crystal; case; functional; remark; energy of the final state relative to the neutral passivated site alone and a hole at the valence edge of Si [eV]
a Si dangling bond (backed by three Si) near the interface of Si2N2O on Si(001); 1.0 Å into the Si from interface 2, total charge +1, reaction: Si-H → bare Si + H in a nearby bond; r2SCAN; "one path at one site in one model; the products have a lower arrangement; the same calculation in HSE06 missed its lab check"; 1.82